DFT results

Calculations on PdNiYLa [Amm2, No. 38] with r2SCAN yield an interband part of Im ε(ω) at a photon energy of 3 eV of 12 and an interband part of Im ε(ω) at a photon energy of 5 eV of 6.2. Calculations on RuRhPt [Imm2] with r2SCAN yield an interband part of Im ε(ω) at a photon energy of 3 eV of 18 and an interband part of Im ε(ω) at a photon energy of 5 eV of 4.0. With r2SCAN, we obtain for Ga3Ni2Sr3 [Cmcm, No. 63] an interband part of Im ε(ω) at a photon energy of 3 eV of 7.6 and an interband part of Im ε(ω) at a photon energy of 5 eV of 3.7. With r2SCAN, we obtain for Sn5InCa2 [Pbam, No. 55] an interband part of Im ε(ω) at a photon energy of 0.5 eV of 129, an interband part of Im ε(ω) at a photon energy of 0.75 eV of 90, an interband part of Im ε(ω) at a photon energy of 1 eV of 74, an interband part of Im ε(ω) at a photon energy of 1.25 eV of 48, an interband part of Im ε(ω) at a photon energy of 1.5 eV of 37 and an interband part of Im ε(ω) at a photon energy of 2 eV of 19. Calculations on Zn5Ir2Sr [Immm, No. 71] with r2SCAN yield an interband part of Im ε(ω) at a photon energy of 3 eV of 7.6 and an interband part of Im ε(ω) at a photon energy of 5 eV of 4.8. With r2SCAN, we obtain for L12 Ag3Au [Pm-3m] an interband part of Im ε(ω) at a photon energy of 3 eV of 3.2 and an interband part of Im ε(ω) at a photon energy of 5 eV of 4.3. Calculations on BaSr5Bi4 [C2/m] with r2SCAN+rVV10 yield an interband part of Im ε(ω) at a photon energy of 0.5 eV of 1.4, an interband part of Im ε(ω) at a photon energy of 0.75 eV of 1.6, an interband part of Im ε(ω) at a photon energy of 1 eV of 2.0, an interband part of Im ε(ω) at a photon energy of 1.25 eV of 2.3, an interband part of Im ε(ω) at a photon energy of 1.5 eV of 3.8 and an interband part of Im ε(ω) at a photon energy of 2 eV of 7.7. Calculations on Ga4RhY [Pmma, No. 51] with r2SCAN yield an interband part of Im ε(ω) at a photon energy of 3 eV of 17 and an interband part of Im ε(ω) at a photon energy of 5 eV of 10. Calculations on ordered Hf0.5Zr1.5SnC [P3m1, No. 156] with r2SCAN yield an interband part of Im ε(ω) at a photon energy of 3 eV of 15 and an interband part of Im ε(ω) at a photon energy of 5 eV of 11. Calculations on L12 CuPd3 with r2SCAN yield an interband part of Im ε(ω) at a photon energy of 0.5 eV of 72, an interband part of Im ε(ω) at a photon energy of 0.75 eV of 41, an interband part of Im ε(ω) at a photon energy of 1 eV of 33, an interband part of Im ε(ω) at a photon energy of 1.25 eV of 27, an interband part of Im ε(ω) at a photon energy of 1.5 eV of 24 and an interband part of Im ε(ω) at a photon energy of 2 eV of 18. Calculations on PdPt6Ge [Fmmm] with r2SCAN yield an interband part of Im ε(ω) at a photon energy of 3 eV of 13 and an interband part of Im ε(ω) at a photon energy of 5 eV of 6.7. Calculations on Sn4PtRh3La2 [P-4m2, No. 115] with r2SCAN yield an interband part of Im ε(ω) at a photon energy of 3 eV of 8.2 and an interband part of Im ε(ω) at a photon energy of 5 eV of 7.5. With r2SCAN, we obtain for Zn5Au4Cu2 [P2/m, No. 10] an interband part of Im ε(ω) at a photon energy of 3 eV of 9.4 and an interband part of Im ε(ω) at a photon energy of 5 eV of 5.0. With r2SCAN, we obtain for PdAg [I41/amd] an interband part of Im ε(ω) at a photon energy of 0.5 eV of 37, an interband part of Im ε(ω) at a photon energy of 0.75 eV of 29, an interband part of Im ε(ω) at a photon energy of 1 eV of 25, an interband part of Im ε(ω) at a photon energy of 1.25 eV of 21, an interband part of Im ε(ω) at a photon energy of 1.5 eV of 27 and an interband part of Im ε(ω) at a photon energy of 2 eV of 19. With r2SCAN, we obtain for Sn4IrLi [I4/mcm, No. 140] an interband part of Im ε(ω) at a photon energy of 3 eV of 21 and an interband part of Im ε(ω) at a photon energy of 5 eV of 9.5. With r2SCAN, we obtain for Ag3Mg3Sc2 [R3m, No. 160] an interband part of Im ε(ω) at a photon energy of 3 eV of 7.7 and an interband part of Im ε(ω) at a photon energy of 5 eV of 8.5.